DFT results

Zn in place of one Ti atom in the top plane of the Si/Ti-terminated C54-TiSi2(131) surface, axes a < b < c by rev-vdW-DF2 (remark: this method missed its lab check on pure metals) → substitution energy (Zn taken from solid Zn, Ti returned to solid Ti) 1.00 eV, segregation energy (from the like site 4.6 Å deep, negative if this site is favored) -2.12 eV
As_Zr in ZrSi₂(021) (Si-terminated, site depth 4.6 Å), axes c < a < b by rev-vdW-DF2 (remark: this method missed its lab check on pure metals; metastable, as a structure with a displaced host atom lies lower) → substitution energy (As taken from gaseous AsH3 minus 3/2 H2, Zr returned to solid Zr) 3.39 eV
one Rh atom filling a monovacancy 3.0 Å beneath the Mo(100) surface by RPBE on rescaled rev-vdW-DF2 geometries (remark: the same calculation in rev-vdW-DF2 missed its lab check on pure metals) → substitution energy (Rh taken from solid Rh, Mo returned to solid Mo) 0.58 eV, segregation energy (from the like site 4.6 Å deep, negative if this site is favored) 0.22 eV
S in place of one Ta atom 0.9 Å below the N-terminated ε-TaN(10-11) surface, S relaxes off the site by r2SCAN+rVV10 on rescaled rev-vdW-DF2 geometries (remark: the same calculation in rev-vdW-DF2 missed its lab check on pure metals; metastable, as the impurity lies over 1 eV lower away from the site) → substitution energy (S taken from gaseous H2S minus H2, Ta returned to solid Ta) 2.38 eV, segregation energy (from the like site 3.3 Å deep, negative if this site is favored) -3.18 eV
Pd_Ni in NiSi₂(111) (Si-terminated, site depth 3.8 Å) by BEEF-vdW on rescaled rev-vdW-DF2 geometries (remark: the same calculation in rev-vdW-DF2 missed its lab check on pure metals) → substitution energy (Pd taken from solid Pd, Ni returned to ferromagnetic solid Ni) 0.79 eV
Nb in place of one Ti atom 1.3 Å below the Al-terminated Al3Ti(110) surface by BEEF-vdW on rescaled rev-vdW-DF2 geometries (remark: the same calculation in rev-vdW-DF2 missed its lab check on pure metals) → substitution energy (Nb taken from solid Nb, Ti returned to solid Ti) -0.13 eV, segregation energy (from the like site 4.0 Å deep, negative if this site is favored) -0.02 eV
S_Sc in ScSi(010) (Sc termination, depth 4.8 Å), axes c < a < b, S relaxes off the site by r2SCAN+rVV10 on rescaled rev-vdW-DF2 geometries (remark: the same calculation in rev-vdW-DF2 missed its lab check on pure metals) → substitution energy (S taken from gaseous H2S minus H2, Sc returned to solid Sc) 2.46 eV
Pd in place of one Rh atom in the top plane of the Rh(111) surface by BEEF-vdW on rescaled rev-vdW-DF2 geometries (remark: the same calculation in rev-vdW-DF2 missed its lab check on pure metals) → substitution energy (Pd taken from solid Pd, Rh returned to solid Rh) -0.16 eV, segregation energy (from the like site 4.3 Å deep, negative if this site is favored) -0.49 eV
RhAl(110) slab with one Pd atom substituted at the Rh site 2.3 Å below its Al/Rh-terminated surface by BEEF-vdW on rescaled rev-vdW-DF2 geometries (remark: the same calculation in rev-vdW-DF2 missed its lab check on pure metals) → substitution energy (Pd taken from solid Pd, Rh returned to solid Rh) 0.43 eV, segregation energy (from the like site 4.3 Å deep, negative if this site is favored) -0.23 eV
Li_Ti substitutional defect in amorphous Ti₄₂Si₈N₅₀, mean over sites by PBEsol on r2SCAN geometries (remark: not checked against measurements; a learned potential made the glass) → substitution energy (against bulk Li and bulk Ti) 1.27 eV
one Ga_Ti substitutional defect at 2.2 Å depth under the TiN(100) surface by rev-vdW-DF2 (remark: this method missed its lab check on pure metals) → substitution energy (Ga taken from gaseous GaH3 minus 3/2 H2, Ti returned to solid Ti) 3.10 eV, segregation energy (from the like site 4.2 Å deep, negative if this site is favored) 0.11 eV
Pd_Si in TaSi₂(101̄2) (Si termination, depth 1.9 Å) by BEEF-vdW on rescaled rev-vdW-DF2 geometries (remark: the same calculation in rev-vdW-DF2 missed its lab check on pure metals) → substitution energy (Pd taken from solid Pd, Si returned to solid Si) 1.19 eV, segregation energy (from the like site 4.2 Å deep, negative if this site is favored) -0.15 eV
Sb in place of one Ni atom 5.0 Å below the Ni/Si-terminated NiSi(010) surface, axes b < a < c by r2SCAN+rVV10 on rescaled rev-vdW-DF2 geometries (remark: the same calculation in rev-vdW-DF2 missed its lab check on pure metals) → substitution energy (Sb taken from gaseous SbH3 minus 3/2 H2, Ni returned to ferromagnetic solid Ni) 3.45 eV
Nb_Ta substitutional defect in amorphous TaB₂, mean over sites by RPBE on r2SCAN geometries (remark: not checked against measurements; a learned potential made the glass) → substitution energy (against bulk Nb and bulk Ta) -0.14 eV
Bi_Ta substitutional defect in amorphous Ta₄₀W₃₅Si₂₅, mean over sites by r2SCAN (remark: not checked against measurements; a learned potential made the glass; only 2 sites gave a value) → substitution energy (against bulk Bi and bulk Ta) 3.62 eV
W-site V in amorphous Ni₅₅W₄₅, mean over sites by RPBE on r2SCAN geometries (remark: not checked against measurements; a learned potential made the glass; only 1 site gave a value) → substitution energy (against bulk V and bulk W) -0.29 eV
Zn_W substitutional defect in amorphous W₃₉Si₂₃N₃₈, mean over sites by r2SCAN (remark: not checked against measurements; a learned potential made the glass) → substitution energy (against bulk Zn and bulk W) 0.42 eV
Nb-doped ferromagnetic Ni(100) (one Ni site substituted, 3.4 Å below the surface) by RPBE on rescaled rev-vdW-DF2 geometries (remark: the same calculation in rev-vdW-DF2 missed its lab check on pure metals) → substitution energy (Nb taken from solid Nb, Ni returned to ferromagnetic solid Ni) -0.68 eV, segregation energy (from the like site 5.2 Å deep, negative if this site is favored) 0.02 eV
single Ag-for-Si substitution 5.0 Å under the mixed Si–Ti termination of TiSi(210), axes b < c < a by BEEF-vdW on rescaled rev-vdW-DF2 geometries (remark: the same calculation in rev-vdW-DF2 missed its lab check on pure metals) → substitution energy (Ag taken from solid Ag, Si returned to solid Si) 2.73 eV
single H_Ir defect on a site 2.2 Å under the stepped (211) surface of Ir, H sits at the side of the vacancy, whose formation is included by rev-vdW-DF2 (remark: this method missed its lab check on pure metals; metastable, as the impurity lies lower away from the site) → substitution energy (H taken from gaseous ½ H2, Ir returned to solid Ir) 1.30 eV, segregation energy (from the like site 4.6 Å deep, negative if this site is favored) -0.75 eV
Sc_Al in RuAl(100) (Al termination, depth 5.8 Å) by rev-vdW-DF2 (remark: this method missed its lab check on pure metals) → substitution energy (Sc taken from solid Sc, Al returned to solid Al) 0.19 eV
P on Ta's site in amorphous Ta40W35Si25, mean over sites by RPBE on r2SCAN geometries (remark: not checked against measurements; a learned potential made the glass; only 2 sites gave a value) → substitution energy (against bulk P and bulk Ta) 1.06 eV
Rh_Si in tetragonal MoSi₂(110) (Mo/Si termination, site depth 2.3 Å) by rev-vdW-DF2 (remark: this method missed its lab check on pure metals) → substitution energy (Rh taken from solid Rh, Si returned to solid Si) 1.98 eV, segregation energy (from the like site 4.5 Å deep, negative if this site is favored) -0.47 eV
one H atom filling a monovacancy 4.4 Å beneath the Ru(101̄1) surface, H sits at the side of the vacancy, whose formation is included by r2SCAN+rVV10 on rescaled rev-vdW-DF2 geometries (remark: the same calculation in rev-vdW-DF2 missed its lab check on pure metals) → substitution energy (H taken from gaseous ½ H2, Ru returned to solid Ru) 2.59 eV
Pd_Nb substitutional defect in amorphous NbN, mean over sites by PBEsol on r2SCAN geometries (remark: not checked against measurements; a learned potential made the glass) → substitution energy (against bulk Pd and bulk Nb) 2.54 eV
substitutional H on the Ni site 4.4 Å below the Ni-terminated δ-Ni₂Si(100) surface, axes b < a < c, H sits at the side of the vacancy, whose formation is included by BEEF-vdW on rescaled rev-vdW-DF2 geometries (remark: the same calculation in rev-vdW-DF2 missed its lab check on pure metals; the clean slab may be magnetic) → substitution energy (H taken from gaseous ½ H2, Ni returned to ferromagnetic solid Ni) 2.04 eV